Calculated properties

Calculations on the acid hydrolysis of the Si–C bond in Si(OH)3-C(SiH3)3 (a cluster model of SiC or SiCO) by H3O⁺ in aqueous solution (3 further explicit waters, etchant at 1 mol/L, associative path) with LC-ωPBE-D3(BJ)/SMD//B3LYP-D4 (remark: this method missed its lab check; a structure keeps a stray imaginary mode; probably too high, as the hydronium must stay beside the bond) yield a Gibbs energy of the intermediate relative to the separated reactants (adduct, 25 °C) of 91.5 kJ/mol.
Calculations on the aqueous cleavage of the In-O bond of In(OH)2(H2O)-OIn(OH)2(H2O) (a cluster model of In2O3) by HBr (3 further explicit waters, etchant at 1 mol/L, its parts already together, a path on which the metal first binds the new group) with ωB97M-V/C-PCM//B3LYP-D4 (remark: this method missed its lab check; a structure keeps a stray imaginary mode; includes the metal's uptake of water; the metal may hold too few waters; forms with a further bridge, which can be much lower, were left out) yield a Gibbs energy of the intermediate relative to the separated reactants (with the bond whole and a new group other than water on the metal, 25 °C) of -152.8 kJ/mol.
Calculations on the reaction of aqueous HF2⁻ with Si(SiH3)3-Br (a cluster model of Si after halogen etching) that breaks the Si-Br bond (3 further explicit waters, etchant at 1 mol/L, associative path) with DLPNO-CCSD(T)/CBS//B3LYP-D4 plus ωB97M-V/SMD solvation (remark: this method missed its lab check) yield a Gibbs energy of the intermediate relative to the separated reactants (adduct, 25 °C) of -15.7 kJ/mol and a Gibbs energy of the product complex relative to the separated reactants (25 °C) of -27.9 kJ/mol.